Simulation summary

With r2SCAN+U, we obtain for NiTcF6 (space group Pn-3) a net moment of 0.12 μB per atom.